First-principles data

gaseous InBr3(OMe2)⁺ (doublet, cation of: tribromo(dimethyl ether)indium) was studied in ωB97X-D3(BJ), where its shortest central atom–ligand distance d(In–Br) equals 2.379 Å, its longest centre–ligand distance r_max(In–Br) equals 2.523 Å, its R_In–O equals 2.145 Å, its minimum Br-In-Br angle equals 71 degrees, its θ_max(Br–In–Br) equals 133 degrees and its smallest Br–In–O bond angle equals 102 degrees.
The reaction MoO2Cl2 → MoOCl2* + O* (dissociative adsorption) on bare Co(0001) (0.84 nm² cell) was studied in RPBE//r2SCAN+rVV10 (remark: r2SCAN+rVV10 missed its lab check on barriers; other bonds change too), where its activation energy from an intermediate equals 0.87 eV, its apparent barrier referenced to separated reactants equals 0.29 eV and its reverse barrier relative to an intermediate state equals 0.47 eV.
Within B3LYP-D4/C-PCM, the second intermediate in the aqueous cleavage of the Si-O bond of SiH(OSiH3)2-OSiH3 (a cluster model of hydrogen silsesquioxane) by water (3 further explicit waters, in pure water, associative path; at this point: adduct) is found to have a Si(central)–O(leaving) bond length of 1.818 Å.
Within HSE06-D3(BJ)//r2SCAN+rVV10, the reaction YCl2* + F* → Y vacancy + YFCl2(g) at a top Y atom (originally bonded to 8 F) on YF3(010) (1.66 nm² cell) (remark: not checked against measurements) is found to have a ΔE_des of the etch product of 5.90 eV.
Within harmonic transition-state theory on r2SCAN+rVV10//rev-vdW-DF2, H2O(a) → OH(a) + H(a) on the Ir(111) surface with a preadsorbed oxygen density of 5.8 atoms/nm² (periodic surface cell of 1.03 square nanometres) (remark: the same calculation in rev-vdW-DF2 missed its lab check on clean surfaces' barriers; any barrier to entering the layer is left out) is found to have a log10(s_r) at 300 °C, with s_r the reactive sticking coefficient without blocking by the layer of -4.0.
H adsorbed on clean Mo(110), coverage 7.2 nm⁻² (in-plane supercell area: 0.84 nm2) was studied in r2SCAN+rVV10, where its initial mean Bader charge of surface Mo later bonded to 2 added H equals -0.07 e, its mean Bader charge of surface Mo bonded to 2 added H, after modification equals 0.24 e, its mean Mo–Mo back-bond length before modification, for back bonds that stay intact, surface Mo bonded to 2 of the added H equals 2.695 Å and its final mean length of surviving Mo–Mo back bonds at surface Mo coordinated by 2 added H equals 2.713 Å.
The band of the bend of OH bonded to two Zr (the 3rd highest in wavenumber of 4 such; one mode per cell) at the reacting site after the step O-H* + MoO2Cl2 → O-MoO2Cl* + HCl on hydroxylated m-ZrO2(-111) surface at a bridging OH coverage of 4.5 nm⁻² (slab model with a cell area of 1.3 nm²) was studied in PBEsol (remark: not checked against measurements; the product may have lower forms), where its I_IR per cell (E ⊥ surface) equals 6.1 km/mol.
the gas-phase dissociative ionization e⁻ + TaCl5(py) → TaCl4(py) + Cl⁺ + 2 e⁻ (py: pyridine) was studied in ωB97M-V//ωB97X-D3(BJ) (remark: not checked against measurements), where its 0 K thermochemical limit for the reaction equals 16.60 eV.
Si_N in hexagonal GaN (N↑ − N↓ equivalent to 1 μB at q = +2 and 2 μB at q = +1, higher-lying local minimum at q = +1) was studied in HISS (remark: it has rearranged away from the named sites; one charge is never the lowest (negative U); the same atoms are lower as another defect; this method missed its lab check), where its (2+/+) charge transition level above the VBM equals 2.84 eV and its (2+/+) charge transition level below the CBM equals 1.22 eV. In experiments on GaN (P63mc), the defect level below the conduction band is 30.4 meV, or 0.0304 eV (for Si, donor, from 1s-2p transition at zero field, magneto-optical absorption) and the defect level below the conduction band is 29 meV (for Si, donor, from zero-field 1s-2p transition energy taken as 3/4 of binding energy, magneto-optical 1s-2p+ absorption).
The reaction Si-O + H2 → Si-H + H-O of one molecule with one Si-O bond in porous organosilicate glass (SiCOH) with two methyl groups to three Si (modelled as Si27C18O45H54) (at one 1.62 Å bond picked as typical, with the attacked Si bonded to 3 O and 1 C, and the leaving O to 2 Si at an angle of 139° to the bond, with the molecule beside it, before it reacts) was studied in r2SCAN+rVV10 (remark: the glass is a bond-switching model), where its Si···O separation of the attacked centre and the leaving atom equals 1.62 Å, its distance from the molecule-derived attacking H to the attacked Si site equals 4.25 Å, its H–H separation between the attacking and transferring atoms of the molecule equals 0.75 Å and its O(leaving)–H(transferred) distance equals 3.01 Å.
Within ωB97M-V/C-PCM//B3LYP-D4, aqueous-phase silicon–nitrogen bond cleavage by HF with participation of H3O⁺ in hydrogen-rich nitride or polysilazane modeled as the SiH(NH2)2–NHSiH3 cluster (3 additional explicit water molecules, 1 M preassociated etchant, associative pathway) (remark: this method missed its lab check) is found to have a G(reactant complex) − G(separated reactants) at 25 °C of -36.0 kJ mol⁻¹, a free energy of TS1 with respect to the isolated reactants at 25 °C (Si–F formation with 4 H transfers) of -22.5 kJ mol⁻¹, a Gibbs free energy of the first intermediate (adduct) relative to the separated reactants at 25 °C of -114.5 kJ mol⁻¹, a Gibbs energy of the Si–O bond-forming transition state (TS2) at 25 °C measured from the reactants at infinite separation of -101.4 kJ mol⁻¹, a second-intermediate free energy referenced to the free reactants (adduct, 25 °C) of -107.4 kJ mol⁻¹ and a relative free energy of TS3 (3 H transfers, 25 °C, isolated reactants = 0) of -81.0 kJ mol⁻¹.
an unsupported (100) nanosheet comprising 6 cationic layers of orthorhombic Pca21-Hf0.5Zr0.5O2 (1 HCl adsorbed for every 26 Å² of each face, alternately stacked Hf and Zr planes, polar direction parallel to c) was studied in r2SCAN+rVV10 (remark: not checked against measurements), where its surface stress component parallel to the 5.04 Å lattice vector (positive = tensile) equals -1.91 N/m, its in-plane surface stress normal to the 5.04 Å lattice vector (positive = tensile) equals -2.21 N/m and its magnitude of the surface shear stress along the 5.04 Å cell edge equals 2.41 N/m.
Within harmonic transition-state theory on RPBE//rev-vdW-DF2, SiF3I* → SiF3* + I* on the Si-terminated TaSi2(10-12) surface (remark: the reactant is unbound in this method, so this means little) is found to have a 200 °C forward rate constant, log10(k/s⁻¹) of 6.7, a 300 °C forward rate constant, log10(k/s⁻¹) of 7.7 and a 400 °C forward rate constant, log10(k/s⁻¹) of 8.4.
the gas-phase abstraction Al(CH3CH(CH3)O)(CH3)2 + CH3 → Al(CH3CH(CH3)O)(CH2)(CH3) + CH4 was studied in transition-state theory with Eckart tunneling on PW6B95-D3(BJ)//ωB97X-D3(BJ), where its common logarithm of the high-pressure limiting rate coefficient in cm³ molecule⁻¹ s⁻¹ at 100 °C equals -18.2, its common logarithm of the high-pressure limiting rate coefficient in cm³ molecule⁻¹ s⁻¹ at 200 °C equals -17.4, its common logarithm of the high-pressure limiting rate coefficient in cm³ molecule⁻¹ s⁻¹ at 300 °C equals -16.7 and its common logarithm of the high-pressure limiting rate coefficient in cm³ molecule⁻¹ s⁻¹ at 400 °C equals -16.3.
Within LC-ωPBE-D3(BJ)/SMD//B3LYP-D4, hydrolytic Si–N scission mediated by aqueous H3PO4 in a Si(NH2)(OH)2-NH2 cluster representing silicon nitride (3 additional explicit H₂O, etchant at 1 mol L⁻¹, associative reaction path) (remark: this method missed its lab check; ωB97M-V's Si-N barriers are far below those from measured etch rates) is found to have a Gibbs free energy barrier at 25 °C (largest rise from the reactants or any preceding minimum) of 35.8 kJ mol⁻¹ and a log10 of the Eyring rate constant per bond (s⁻¹) at 25 °C and 1 M etchant of 6.5.
A surface Rh atom (bonded to H and 9 Rh; level with the adsorbate-free surface's top heavy atom; one of 6 alike) beside reacted AsH3 (split into As (on Rh) and 3 × H (on Rh)) on bare Rh(111) (coverage 1.01 per nm²) was studied in RPBE ΔSCF on r2SCAN+rVV10 geometries (remark: its lab check passed, but had no case like this; other products may be lower), where its Rh 3d5/2 binding energy (referenced to the Fermi level, calibrated to one measured line) equals 306.83 eV and its XPS chemical shift of Rh 3d5/2 from the substrate component equals -0.39 eV.
gaseous TeO3 (name: tellurium trioxide) was studied in CCSD(T)//ωB97X-D3(BJ), where its adiabatic EA equals 3.68 eV.
Within HSE06 on r2SCAN geometries, a Ga atom (neighbours O at 1.81, 1.86, 1.87 and 1.89 Å; nearest metal Ga at 2.89 Å; 4.01 Å from the defect) at an O vacancy (charge +1; the missing O was bonded to 3 Ga; nearest metals Ga at 1.2 Å, Ga at 1.8 Å, Ga at 3.3 Å, Ga at 3.6 Å and Ga at 3.6 Å) in amorphous indium-gallium oxide (1:5 In:Ga) (remark: a learned potential made the glass; this form is never the stable one in HSE06) is found to have a s-orbital spin population in the atom's PAW sphere of 0.020 electrons, a p-projected spin density integrated over the atomic PAW sphere of 0.018 electrons and a d spin density integrated over the atom's PAW sphere of 0.002 electrons.
The reaction O-H* + Hf(MeCp)2Me(OMe) → O-Hf(MeCp)2Me* + MeOH (Hf(MeCp)2Me(OMe) = methoxo(methyl)bis(methylcyclopentadienyl)hafnium) at a full inhibitor layer of trimethoxy(propyl)silane (bound by Si(nPr)(OMe)3 + H* → SiC5H13O2* + CH4O; 2.5 per nm²), less one molecule per cell, on a-HfO2 slab with 6.7 surface OH per nm² (1.19 nm² supercell, gas pressure 10 Pa) was studied in transition-state theory on optB88-vdW//r2SCAN+rVV10 (remark: not checked against measurements; from a constrained structure, not a true saddle; one patch of a glass that a learned potential made; the products lie above the transition state; the separated products may be too high; with estimated vibrations), where its log10 of the net turnover frequency in s⁻¹ at 150 °C, neglecting competing reactions equals -9.4, its log10 of the net turnover frequency in s⁻¹ at 250 °C, neglecting competing reactions equals -7.9 and its log10 of the net turnover frequency in s⁻¹ at 350 °C, neglecting competing reactions equals -7.3.
A C atom (bonded to 3 H and S) of intact adsorbed MeSO3H on bare Cu(111) slab (surface coverage 1.14 nm⁻²) was studied in r2SCAN on r2SCAN+rVV10 geometries, where its Bader atomic charge q(C) in the electronic ground state equals -0.22 e, its final-state Bader charge of C, including the core-hole charge equals -1.20 e and its Bader electrons gained by the adsorbate upon core-hole creation (overestimates the charge transfer) equals 0.34.
Ni_i in h-BN in P63/mmc (dopant-favourable growth limit, μ_Ni − μ_Ni(elemental) = 0 eV) was studied in r2SCAN+rVV10 with HSE06 band edges (remark: a lower state may be missing; an unsure finite-size correction; not checked against measurements), where its E_form at the VBM (q = +2) equals -0.14 eV.
the gas-phase reaction Cu(nacnac)(NCMe) → Cu(nacnac) + MeCN (NCMe: acetonitrile, nacnac: N,N'-dimethyl-2,4-pentanediiminato) was studied in r2SCAN-D4//PBE0-D3(BJ) (remark: this method missed its lab check), where its BDE at 298 K equals 108.2 kJ mol⁻¹.
Within r2SCAN, an O atom (bonded to 2 In and 1 Ga; 3.79 Å from the defect) at an O vacancy (charge +2; the missing O was bonded to 3 In and 1 Ga; nearest metals In at 2.2 Å, Ga at 2.3 Å, In at 2.5 Å, In at 2.6 Å and Ga at 3.8 Å) in amorphous In-Ga oxide (In:Ga = 1:1) (remark: not checked against measurements; a learned potential made the glass; without the cell's charged background, about 0.2 eV higher per unit of positive charge; with the core hole its sign may differ) is found to have an initial-state O 1s core-level binding energy shift relative to the O average in the defect-free film of -0.35 eV and a defect-induced initial-state shift in the O 1s binding energy of the same atom of -0.09 eV.
Within RPBE//r2SCAN+rVV10, the reaction Mo(NMe2)4 → C8H23MoN4* + H* (by C-H scission; Mo(NMe2)4 = tetrakis(dimethylamido)molybdenum) on bare C54-phase TiSi2(001) (1.57 nm² periodic slab model) (remark: not checked against measurements; other bonds change too; the slab has a lower form) is found to have a reaction energy to the adsorbed products, relative to the separated reactants of -0.33 eV.